- CePdCd (P6̄2m): DFT-r2SCAN cerium 5d density of states at the Fermi energy per eV per cerium atom 1.13, cerium 4f density of states at the Fermi energy per eV per cerium atom 0.72, palladium 4d density of states at the Fermi energy per eV per palladium atom 0.11, cadmium 4d density of states at the Fermi energy per eV per cadmium atom 0.009
- Ti₂VAuC (P4/mmm): DFT-r2SCAN titanium 3d density of states at the Fermi energy per eV per titanium atom 0.63, vanadium 3d density of states at the Fermi energy per eV per vanadium atom 0.77, gold 5d density of states at the Fermi energy per eV per gold atom 0.12, carbon 2p density of states at the Fermi energy per eV per carbon atom 0.055
- Ca₂IrInC (P4/mmm): DFT-r2SCAN calcium 3d density of states at the Fermi energy per eV per calcium atom 0.17, iridium 5d density of states at the Fermi energy per eV per iridium atom 0.22, indium 5s density of states at the Fermi energy per eV per indium atom 0.027, indium 5p density of states at the Fermi energy per eV per indium atom 0.37, carbon 2p density of states at the Fermi energy per eV per carbon atom 0.13
- Sr₂Rh₄GaSb₃ (P4̄m2): DFT-r2SCAN strontium 4d density of states at the Fermi energy per eV per strontium atom 0.53, rhodium 4d density of states at the Fermi energy per eV per rhodium atom 0.75, gallium 4s density of states at the Fermi energy per eV per gallium atom 0.057, gallium 4p density of states at the Fermi energy per eV per gallium atom 0.59, antimony 5s density of states at the Fermi energy per eV per antimony atom 0.034, antimony 5p density of states at the Fermi energy per eV per antimony atom 0.50